Simulation summary

When MoHCp2 adsorbed on Si-terminated hexagonal MoSi2(10-11) is calculated with rev-vdW-DF2 (remark: the surface itself rearranges), the minimum bond length from adsorbed-species molybdenum to surface silicon is 2.60 angstrom, the minimum Mo(ads)-Mo(surf) bond distance is 3.32 angstrom, the minimum bond length from adsorbed-species carbon to surface molybdenum is 2.24 angstrom, the minimum bond length from adsorbed-species carbon to surface silicon is 1.92 angstrom, the minimum bond length from adsorbed-species hydrogen to surface silicon is 1.65 angstrom and the d$_{max}$(C-C) within the adsorbate is 1.52 angstrom.